DFT results

At the PBE level, barium platinum antimonide (BaPtSb) in P-6m2, hexagonal shows a density of states within about 0.2 eV of the Fermi level of 0.665 states/eV per atom.
According to LDA, C15 TaV2 in Fd-3m (+1.6% uniaxial strain along [111]) has a density of states within about 0.2 eV of the Fermi level of 1.266 states/eV per atom.
According to PBE, Pb2NbSnO6 in Fm-3m has a density of states within about 0.2 eV of the Fermi level of 0.422 states/eV per atom.
According to LDA, TaMoS4 in P-6m2 (on the lattice of TaMoSe4) has a density of states within about 0.2 eV of the Fermi level of 0.420 states/eV per atom.
According to LDA, ordered ZnS0.2Te0.8 in I4/mmm, tetragonal has a density of states within about 0.2 eV of the Fermi level of 0.302 states/eV per atom.
According to r2SCAN, Ru3Ir2Co intermetallic in P-3m1, trigonal (under uniaxial strain of +1.5% in the [0001] direction) has a density of states within about 0.2 eV of the Fermi level of 0.979 states/eV per atom, a spin polarisation near the Fermi level of -5.42 % and a largest spin moment on one atom of 1.929 μB.
At the PBE level, CaCu5 intermetallic in P6/mmm, hexagonal shows a density of states within about 0.2 eV of the Fermi level of 0.422 states/eV per atom.
At the vdW-DF-cx level, WZr3Si2Ge2 in Pm, monoclinic shows a density of states within about 0.2 eV of the Fermi level of 0.530 states/eV per atom.
According to PBEsol, titanium nickel germanide (TiNiGe2) in Pmn2_1, orthorhombic (under uniaxial strain of -2.25% in the [100] direction) has a density of states within about 0.2 eV of the Fermi level of 0.436 states/eV per atom, an energy relative to the unstrained cell of 3.712 meV/atom and a uniaxial stress, positive in tension of -3.437 GPa.
At the WC level, alpha-NbPd3 shows a density of states within about 0.2 eV of the Fermi level of 0.466 states/eV per atom and a mean Fermi velocity of 4.597 10⁵ m/s.
At the PBEsol level, InSbTe2 in I4/mcm, tetragonal (remark: doubtful) shows a density of states within about 0.2 eV of the Fermi level of 0.361 states/eV per atom.
According to PBEsol, NaLi2CuMoSe4 in P-42m, tetragonal (remark: not the ground state; doubtful) has a density of states within about 0.2 eV of the Fermi level of 0.345 states/eV per atom and a spin polarisation near the Fermi level of 74.96 %.
At the PBE level, ordered Zr0.5Ti0.5Si in Pmn2_1, orthorhombic (biaxially strained by -0.8% in the (010) plane) shows a density of states within about 0.2 eV of the Fermi level of 0.303 states/eV per atom, an energy relative to the unstrained cell of 1.908 meV/atom and a mean in-plane stress, positive in tension of -2.213 GPa.
At the vdW-DF-cx level, molybdenum rhenium telluride (MoReTe4) in P-6m2, hexagonal shows a density of states within about 0.2 eV of the Fermi level of 0.647 states/eV per atom.
At the PBEsol level, tantalum niobium vanadium carbide (TaNb2VC2) in Cm, monoclinic (under uniaxial strain of +3.6% in the [100] direction) shows a density of states within about 0.2 eV of the Fermi level of 0.435 states/eV per atom.
According to PBEsol, FeNiB2 in P21/m (+1.5% uniaxial strain along [100], other dimensions held) (remark: doubtful: the average over energy may be far from the value at the Fermi level itself, and can even change the other way) has a density of states within about 0.2 eV of the Fermi level of 0.402 states/eV per atom.